Calculated properties

Calculations on Be7Pd4Si [#164] (spin-orbit: if heavy) with r²SCAN yield an ωln of 17.9 meV, a r2SCAN London penetration depth λL in the clean limit, including any SOC correction of 53 nm, a clean-limit coherence length (r2SCAN, with any SOC correction) of 472 nm, a r2SCAN Fermi-surface spread of the superconducting gap Δk, including any spin-orbit correction of 59 % and a λep⟨(ħω)²⟩ in r²SCAN, including any correction for spin–orbit coupling of 619 meV².
Calculations on Be4AgCu5 [#83] (spin-orbit: if heavy) with r²SCAN yield an ωln of 22.7 meV, a r2SCAN London penetration depth λL in the clean limit, including any SOC correction of 31 nm, a clean-limit coherence length (r2SCAN, with any SOC correction) of 5776 nm and a λep⟨(ħω)²⟩ in r²SCAN, including any correction for spin–orbit coupling of 393 meV².
With r²SCAN, we obtain for NiRbN2 [#123] (spin-orbit: if heavy) an ωln of 12.7 meV and a λep⟨(ħω)²⟩ in r²SCAN, including any correction for spin–orbit coupling of 582 meV².
With GGA-PBEsol, we obtain for HfTaNb2 [Fm-3m] an ωln of 10.0 meV, a clean-limit London penetration depth of 44 nm, a coherence length ξ of the defect-free superconductor of 8 nm, a superconducting gap variation over the Fermi surface of 14 % and an electron–phonon coupling constant times mean square phonon energy of 341 meV².
Calculations on Hf2Nb9Tc [P4/mmm] with GGA-PBEsol yield an ωln of 12.4 meV, a clean-limit London penetration depth of 50 nm, a coherence length ξ of the defect-free superconductor of 18 nm, a superconducting gap variation over the Fermi surface of 36 % and an electron–phonon coupling constant times mean square phonon energy of 299 meV².
Calculations on ZrScYB6 [#183] (spin-orbit: if heavy) with r²SCAN yield an ωln of 46.0 meV, a r2SCAN London penetration depth λL in the clean limit, including any SOC correction of 47 nm, a clean-limit coherence length (r2SCAN, with any SOC correction) of 6391 nm and a λep⟨(ħω)²⟩ in r²SCAN, including any correction for spin–orbit coupling of 1005 meV².
Calculations on Zn2Ni4CoSi8 [#166] (spin-orbit: if heavy) with r²SCAN yield an ωln of 21.2 meV, a r2SCAN London penetration depth λL in the clean limit, including any SOC correction of 40 nm, a clean-limit coherence length (r2SCAN, with any SOC correction) of 1156 nm and a λep⟨(ħω)²⟩ in r²SCAN, including any correction for spin–orbit coupling of 353 meV².
With r²SCAN, we obtain for Pd3YS4 [#223] (spin-orbit: if heavy) an ωln of 13.4 meV, a r2SCAN London penetration depth λL in the clean limit, including any SOC correction of 97 nm, a clean-limit coherence length (r2SCAN, with any SOC correction) of 129 nm, a r2SCAN Fermi-surface spread of the superconducting gap Δk, including any spin-orbit correction of 38 % and a λep⟨(ħω)²⟩ in r²SCAN, including any correction for spin–orbit coupling of 234 meV².
Calculations on AlNiSi [#216] (spin-orbit: if heavy) with r²SCAN yield an ωln of 27.3 meV, a r2SCAN London penetration depth λL in the clean limit, including any SOC correction of 31 nm, a clean-limit coherence length (r2SCAN, with any SOC correction) of 4089 nm and a λep⟨(ħω)²⟩ in r²SCAN, including any correction for spin–orbit coupling of 385 meV².
With r²SCAN, we obtain for TiNb3 [Immm] (spin-orbit: if heavy) an ωln of 13.8 meV, a r2SCAN London penetration depth λL in the clean limit, including any SOC correction of 52 nm, a clean-limit coherence length (r2SCAN, with any SOC correction) of 9 nm, a r2SCAN Fermi-surface spread of the superconducting gap Δk, including any spin-orbit correction of 24 % and a λep⟨(ħω)²⟩ in r²SCAN, including any correction for spin–orbit coupling of 410 meV².
With r²SCAN, we obtain for Li2BC11 [#25] (spin-orbit: if heavy) an ωln of 91.5 meV and a λep⟨(ħω)²⟩ in r²SCAN, including any correction for spin–orbit coupling of 4602 meV².
Calculations on InGeTe2 [R-3m] with GGA-PBEsol yield an ωln of 9.5 meV, a clean-limit London penetration depth of 51 nm, a coherence length ξ of the defect-free superconductor of 128 nm, a superconducting gap variation over the Fermi surface of 14 % and an electron–phonon coupling constant times mean square phonon energy of 96 meV².
With r²SCAN, we obtain for Tc2VTi [#225] (spin-orbit: if heavy) an ωln of 24.9 meV, a r2SCAN London penetration depth λL in the clean limit, including any SOC correction of 34 nm, a clean-limit coherence length (r2SCAN, with any SOC correction) of 1248 nm and a λep⟨(ħω)²⟩ in r²SCAN, including any correction for spin–orbit coupling of 288 meV².
With GGA-PBEsol, we obtain for Ta5TmB12 [#47] an ωln of 26.7 meV, a clean-limit London penetration depth of 40 nm, a coherence length ξ of the defect-free superconductor of 168 nm, a superconducting gap variation over the Fermi surface of 53 % and an electron–phonon coupling constant times mean square phonon energy of 1206 meV².
With GGA-PBEsol, we obtain for Ga5Rh [#140] an ωln of 12.1 meV, a clean-limit London penetration depth of 57 nm, a coherence length ξ of the defect-free superconductor of 146 nm, a superconducting gap variation over the Fermi surface of 32 % and an electron–phonon coupling constant times mean square phonon energy of 154 meV².
Calculations on V5CN4 [#187] with GGA-PBEsol yield an ωln of 45.2 meV and an electron–phonon coupling constant times mean square phonon energy of 717 meV².
With GGA-PBEsol, we obtain for Rb3Po4O12 [#229] an ωln of 38.1 meV, a clean-limit London penetration depth of 69 nm, a coherence length ξ of the defect-free superconductor of 92 nm, a superconducting gap variation over the Fermi surface of 20 % and an electron–phonon coupling constant times mean square phonon energy of 1177 meV².
Calculations on LiB2C2 [#58] (spin-orbit: if heavy) with r²SCAN yield an ωln of 51.8 meV, a r2SCAN London penetration depth λL in the clean limit, including any SOC correction of 57 nm, a clean-limit coherence length (r2SCAN, with any SOC correction) of 20 nm, a r2SCAN Fermi-surface spread of the superconducting gap Δk, including any spin-orbit correction of 120 % and a λep⟨(ħω)²⟩ in r²SCAN, including any correction for spin–orbit coupling of 4454 meV².
Calculations on RhCuSe4 [#14] (spin-orbit: if heavy) with r²SCAN yield an ωln of 15.8 meV, a r2SCAN London penetration depth λL in the clean limit, including any SOC correction of 112 nm, a clean-limit coherence length (r2SCAN, with any SOC correction) of 1470 nm and a λep⟨(ħω)²⟩ in r²SCAN, including any correction for spin–orbit coupling of 138 meV².
Calculations on ScMgS2 [#166] (spin-orbit: if heavy) with r²SCAN yield an ωln of 20.0 meV, a r2SCAN London penetration depth λL in the clean limit, including any SOC correction of 58 nm, a clean-limit coherence length (r2SCAN, with any SOC correction) of 2700 nm and a λep⟨(ħω)²⟩ in r²SCAN, including any correction for spin–orbit coupling of 198 meV².
Calculations on ZrYB4 [#191] (spin-orbit: if heavy) with r²SCAN yield an ωln of 43.2 meV and a λep⟨(ħω)²⟩ in r²SCAN, including any correction for spin–orbit coupling of 806 meV².
With r²SCAN, we obtain for Sc3O2S2 [#166] (spin-orbit: if heavy) an ωln of 34.0 meV, a r2SCAN London penetration depth λL in the clean limit, including any SOC correction of 99 nm, a clean-limit coherence length (r2SCAN, with any SOC correction) of 7 nm, a r2SCAN Fermi-surface spread of the superconducting gap Δk, including any spin-orbit correction of 102 % and a λep⟨(ħω)²⟩ in r²SCAN, including any correction for spin–orbit coupling of 1659 meV².
Calculations on CoLi2Si3 [#194] (spin-orbit: if heavy) with r²SCAN yield an ωln of 28.8 meV, a r2SCAN London penetration depth λL in the clean limit, including any SOC correction of 59 nm, a clean-limit coherence length (r2SCAN, with any SOC correction) of 1307 nm and a λep⟨(ħω)²⟩ in r²SCAN, including any correction for spin–orbit coupling of 410 meV².
With r²SCAN, we obtain for TiScN2 [#141] (spin-orbit: if heavy) an ωln of 35.8 meV, a r2SCAN London penetration depth λL in the clean limit, including any SOC correction of 45 nm, a clean-limit coherence length (r2SCAN, with any SOC correction) of 107 nm, a r2SCAN Fermi-surface spread of the superconducting gap Δk, including any spin-orbit correction of 54 % and a λep⟨(ħω)²⟩ in r²SCAN, including any correction for spin–orbit coupling of 1052 meV².